InGaZnO4 quenched into the amorphous state at 270 K ps⁻¹, O atom (neighbours Ga at 1.83 Å (which has 4 O), Zn at 2.07 Å (4 O), Zn at 2.07 Å (3 O), In at 2.14 Å (6 O); 3.06 Å from the defect) at an O vacancy (charge +2; the missing O was bonded to 1 In, 1 Ga and 1 Zn; nearest metals Zn at 2.1 Å, In at 2.5 Å, Ga at 3.0 Å, Ga at 3.1 Å and Ga at 3.5 Å) by HSE06 on r2SCAN geometries (remark: such values missed their lab check; a learned potential made the glass; the sign means little, as η is near 1) → NQCC C_Q for ¹⁷O -2.65 MHz, EFG asymmetry parameter η 0.97